First-principles data

[DD-PBE0 on HSE06 geometries] 4H-SiC, carbon self-interstitial adjacent to a carbon-on-silicon antisite defect, 4H polytype, charge +1, spin 1/2, on the quasi-cubic site of Si, about Cs symmetry, nucleus: Si with 4 C at 1.86 to 1.89 Å, 2.6 Å from the atom with the most spin, mean of 2 alike (remark: the isotropic part lacks core polarization): isotropic part of the ²⁹Si hyperfine tensor = -52.2 MHz, ²⁹Si dipolar hyperfine coupling T (A∥ = a_iso + 2T) = -2.86 MHz
[DD-PBE0 on HSE06 geometries] Si-I, substitutional antimony atom adjacent to a substitutional platinum atom, charge 0, spin 1/2, about Cs symmetry, nucleus: Si with 4 Si at 2.35 to 2.37 Å, 5.94 Å from the atom with the most spin, mean of 2 alike (remark: the isotropic part lacks core polarization): isotropic part of the ²⁹Si hyperfine tensor = -22.2 MHz, ²⁹Si dipolar hyperfine coupling T (A∥ = a_iso + 2T) = -2.56 MHz